Compound	Case	Theory	Remark	Lowest resonant phonon-scattering frequency, sharp or broad, from the scattering phase shifts [THz]
B1 magnesium oxide	boron-for-magnesium substitution, q = -1, with off-site relaxation of the boron atom	r2SCAN + T-matrix	not checked against measurements; the defect's scattering is probably a little low; a charged defect's resonance can depend on the cell's size	4.8
silicon-I	boron interstitial defect, q = -1	PBEsol (partly with r2SCAN force constants) + T-matrix	not checked against measurements; rough, as its electronic state depends on the k-points; sensitive to a small gap between the defect's levels	2.6